Relaxed structures from a DFT study of these cases:
- Zn in place of one Ru atom in the top plane of the Ru(10-11) surface
- Zn in place of one Ru atom 0.3 Å below the Ru(10-11) surface
- Zn in place of one Ru atom 2.3 Å below the Ru(10-11) surface
- Zn in place of one Ru atom 4.4 Å below the Ru(10-11) surface

They can include metastable forms, forms that only their symmetry keeps from distorting, and reference structures, such as a clean host or a free molecule. Many lattices were held, and may come from another functional. Learned potentials proposed many of the starting structures, and made any amorphous part.

A slab (59 Ru and 1 Zn atoms), relaxed in rev-vdW-DF2 with the first 20 atoms held:
60
Lattice="8.3445 0 0 -2.6488 7.9129 0 0 0 24.1" pbc="T T F"
Ru 7.756 1.501 5.5
Ru 5.557 3.083 5.5
Ru 3.358 4.666 5.5
Ru 1.16 6.248 5.5
Ru -1.039 7.831 5.5
Ru 4.023 0.952 5.843
Ru 1.825 2.535 5.843
Ru -0.374 4.117 5.843
Ru 5.772 5.7 5.843
Ru 3.573 7.283 5.843
Ru 5.997 1.376 7.556
Ru 3.798 2.958 7.556
Ru 1.6 4.541 7.556
Ru -0.599 6.123 7.556
Ru 5.547 7.706 7.556
Ru 2.264 0.827 7.899
Ru 0.066 2.41 7.899
Ru 6.212 3.992 7.899
Ru 4.013 5.575 7.899
Ru 1.814 7.158 7.899
Ru 4.24 1.252 9.62
Ru 2.038 2.832 9.616
Ru -0.159 4.418 9.62
Ru 5.987 5.996 9.616
Ru 3.786 7.581 9.616
Ru 0.508 0.705 9.965
Ru 6.652 2.286 9.961
Ru 4.452 3.868 9.958
Ru 2.254 5.449 9.958
Ru 0.057 7.033 9.961
Ru 2.479 1.121 11.661
Ru 0.276 2.707 11.661
Ru 6.431 4.296 11.667
Ru 4.226 5.872 11.666
Ru 2.033 7.462 11.667
Ru 7.095 0.579 12.011
Ru 4.883 2.164 12.026
Ru 2.695 3.744 12.021
Ru 0.501 5.318 12.026
Ru -1.703 6.911 12.011
Ru 0.705 0.98 13.731
Ru 6.872 2.575 13.755
Ru 4.671 4.168 13.759
Ru 2.47 5.752 13.759
Ru 0.261 7.334 13.755
Ru 5.328 0.447 14.089
Ru 3.136 2.029 14.056
Ru 0.928 3.617 14.056
Ru -1.267 5.195 14.089
Ru 4.879 6.778 14.078
Ru 7.344 0.902 15.741
Ru 5.102 2.471 15.74
Ru 0.724 5.623 15.739
Ru -1.476 7.251 15.741
Ru 2.951 4.1 15.764
Ru 3.581 0.313 16.038
Ru -0.84 3.495 16.038
Ru 5.342 5.064 16.023
Ru 3.106 6.673 16.023
Zn 1.422 1.976 16.259

A slab (59 Ru and 1 Zn atoms), relaxed in rev-vdW-DF2 with the first 20 atoms held:
60
Lattice="8.3445 0 0 -2.6488 7.9129 0 0 0 24.1" pbc="T T F"
Ru 7.756 1.501 5.5
Ru 5.557 3.083 5.5
Ru 3.358 4.666 5.5
Ru 1.16 6.248 5.5
Ru -1.039 7.831 5.5
Ru 4.023 0.952 5.843
Ru 1.825 2.535 5.843
Ru -0.374 4.117 5.843
Ru 5.772 5.7 5.843
Ru 3.573 7.283 5.843
Ru 5.997 1.376 7.556
Ru 3.798 2.958 7.556
Ru 1.6 4.541 7.556
Ru -0.599 6.123 7.556
Ru 5.547 7.706 7.556
Ru 2.264 0.827 7.899
Ru 0.066 2.41 7.899
Ru 6.212 3.992 7.899
Ru 4.013 5.575 7.899
Ru 1.814 7.158 7.899
Ru 4.238 1.25 9.62
Ru 2.041 2.836 9.627
Ru -0.16 4.416 9.62
Ru 5.987 5.996 9.612
Ru 3.785 7.581 9.612
Ru 0.509 0.708 9.961
Ru 6.651 2.288 9.961
Ru 4.451 3.863 9.958
Ru 2.251 5.447 9.958
Ru 0.058 7.034 9.961
Ru 2.48 1.128 11.662
Ru 0.282 2.71 11.662
Ru 6.413 4.285 11.681
Ru 4.23 5.877 11.658
Ru 2.028 7.442 11.681
Ru 7.095 0.583 12.009
Ru 4.892 2.154 12.018
Ru 2.698 3.748 12.017
Ru 0.489 5.323 12.018
Ru -1.699 6.913 12.009
Ru 4.658 4.175 13.73
Ru 2.48 5.743 13.73
Ru 0.719 0.999 13.751
Ru 6.859 2.58 13.76
Ru 0.269 7.323 13.76
Ru 4.877 6.775 14.048
Ru 5.326 0.448 14.086
Ru 3.108 2.021 14.077
Ru 0.93 3.589 14.077
Ru -1.267 5.193 14.086
Ru 7.301 0.903 15.742
Ru 5.133 2.497 15.746
Ru 0.738 5.66 15.746
Ru -1.46 7.21 15.742
Ru 3.574 0.322 16.032
Ru 1.338 1.858 16.027
Ru -0.829 3.492 16.032
Zn 2.882 4.005 15.994
Ru 5.276 5.129 16.037
Ru 3.189 6.631 16.037

A slab (59 Ru and 1 Zn atoms), relaxed in rev-vdW-DF2 with the first 20 atoms held:
60
Lattice="8.3445 0 0 -2.6488 7.9129 0 0 0 24.1" pbc="T T F"
Ru 7.756 1.501 5.5
Ru 5.557 3.083 5.5
Ru 3.358 4.666 5.5
Ru 1.16 6.248 5.5
Ru -1.039 7.831 5.5
Ru 4.023 0.952 5.843
Ru 1.825 2.535 5.843
Ru -0.374 4.117 5.843
Ru 5.772 5.7 5.843
Ru 3.573 7.283 5.843
Ru 5.997 1.376 7.556
Ru 3.798 2.958 7.556
Ru 1.6 4.541 7.556
Ru -0.599 6.123 7.556
Ru 5.547 7.706 7.556
Ru 2.264 0.827 7.899
Ru 0.066 2.41 7.899
Ru 6.212 3.992 7.899
Ru 4.013 5.575 7.899
Ru 1.814 7.158 7.899
Ru 4.227 1.249 9.63
Ru 2.045 2.841 9.622
Ru -0.157 4.406 9.63
Ru 5.983 5.997 9.606
Ru 3.787 7.578 9.607
Ru 0.508 0.706 9.964
Ru 6.65 2.285 9.958
Ru 4.455 3.869 9.963
Ru 2.255 5.453 9.963
Ru 0.055 7.031 9.959
Ru 2.493 1.126 11.657
Ru 0.277 2.722 11.657
Ru 6.428 4.287 11.668
Ru 4.231 5.877 11.673
Ru 2.024 7.457 11.668
Ru 7.075 0.56 11.988
Ru 4.901 2.168 12.017
Ru 2.695 3.744 12.027
Ru 0.5 5.335 12.017
Ru -1.715 6.887 11.987
Zn 0.714 0.992 13.695
Ru 6.85 2.592 13.757
Ru 4.683 4.161 13.763
Ru 2.46 5.762 13.763
Ru 0.284 7.318 13.757
Ru 5.351 0.452 14.081
Ru 3.138 2.046 14.109
Ru 0.945 3.625 14.109
Ru -1.27 5.218 14.081
Ru 4.862 6.755 14.07
Ru 7.346 0.923 15.749
Ru -1.456 7.259 15.749
Ru 5.124 2.472 15.756
Ru 2.914 4.048 15.763
Ru 0.718 5.643 15.756
Ru 3.586 0.31 16.026
Ru -0.844 3.498 16.026
Ru 5.33 5.09 16.043
Ru 3.135 6.67 16.042
Ru 1.391 1.933 16.068

A slab (59 Ru and 1 Zn atoms), relaxed in rev-vdW-DF2 with the first 20 atoms held:
60
Lattice="8.3445 0 0 -2.6488 7.9129 0 0 0 24.1" pbc="T T F"
Ru 7.756 1.501 5.5
Ru 5.557 3.083 5.5
Ru 3.358 4.666 5.5
Ru 1.16 6.248 5.5
Ru -1.039 7.831 5.5
Ru 4.023 0.952 5.843
Ru 1.825 2.535 5.843
Ru -0.374 4.117 5.843
Ru 5.772 5.7 5.843
Ru 3.573 7.283 5.843
Ru 5.997 1.376 7.556
Ru 3.798 2.958 7.556
Ru 1.6 4.541 7.556
Ru -0.599 6.123 7.556
Ru 5.547 7.706 7.556
Ru 2.264 0.827 7.899
Ru 0.066 2.41 7.899
Ru 6.212 3.992 7.899
Ru 4.013 5.575 7.899
Ru 1.814 7.158 7.899
Ru 4.233 1.253 9.615
Ru 2.048 2.837 9.597
Ru -0.159 4.425 9.597
Ru 5.991 5.994 9.615
Ru 3.794 7.587 9.623
Ru 0.493 0.682 9.95
Ru 6.636 2.265 9.949
Ru 4.456 3.876 9.96
Ru 2.255 5.451 9.967
Ru 0.063 7.039 9.961
Ru 2.499 1.115 11.671
Zn 0.284 2.712 11.678
Ru 6.411 4.306 11.671
Ru 4.244 5.862 11.666
Ru 2.014 7.468 11.666
Ru 7.077 0.557 12
Ru 4.904 2.166 12.014
Ru 2.713 3.764 12.029
Ru 0.511 5.35 12.029
Ru -1.7 6.919 12.015
Ru 2.466 5.742 13.747
Ru 0.727 0.991 13.775
Ru 6.856 2.585 13.775
Ru 4.679 4.163 13.765
Ru 0.267 7.34 13.766
Ru 5.327 0.442 14.08
Ru 3.123 2.029 14.079
Ru 0.956 3.645 14.111
Ru -1.265 5.187 14.08
Ru 4.875 6.773 14.08
Ru 7.32 0.893 15.736
Ru 5.141 2.483 15.732
Ru -1.474 7.245 15.731
Ru 2.933 4.07 15.761
Ru 0.732 5.654 15.761
Ru 3.574 0.336 16.034
Ru 1.373 1.913 16.043
Ru -0.819 3.49 16.044
Ru 5.331 5.075 16.034
Ru 3.119 6.651 16.034
